1. Rh₂PrSi₂(100) slab (I4/mmm), 4.0 Å film: vdW-DF2 magnetic moment per atom 0.50 μ_B/atom
2. Sn₃Ti₂Se₁₀ (P1̄), germanium replacing tin (Ge_Sn) (site 2 of 2), 1 in 6: HSEsol density of electronic states g(E) within roughly 0.4 eV on either side of the Fermi level 0.275 states/eV per atom
3. InNb₃ (P4/mmm): GGA-PBEsol K0 155 GPa
4. Hf2ZrS2Se4 (P3m1), neutral Zr-on-Hf antisite (next to 3 S and 3 Se), 36-atom cell: HSE06@PBE calculated maximum gap around the Fermi energy 1.227 eV, calculated energy gap between occupied and unoccupied states 1.227 eV
5. Ni₁₂Ti (I4/mmm), neutral missing nickel atom (V_Ni) (12-fold site), 26-atom cell: r2SCAN meta-GGA density of electronic states g(E) within roughly 0.4 eV on either side of the Fermi level 1.203 states/eV per atom, DOS spin polarization near EF -60.87 %, net spin magnetisation per cell 12.2 μ_B, largest local spin magnetic moment μ_spin 0.743 μ_B
6. Al₆In₂As₃Sb₅ (R3m): HSEsol calculated maximum gap around the Fermi energy 0.407 eV, calculated energy gap between occupied and unoccupied states 0.407 eV
7. gersdorffite-P213 (NiAsS), neutral antisite nickel on the arsenic sublattice (Ni_As), 24-atom cell, from the pure elements: DFT-LDA (remark: doubtful: it includes the strain energy of another functional's geometry) defect formation enthalpy ΔHf 2.05 eV
8. WGeSi (Fmm2): r2SCAN meta-GGA density of electronic states g(E) within roughly 0.4 eV on either side of the Fermi level 0.156 states/eV per atom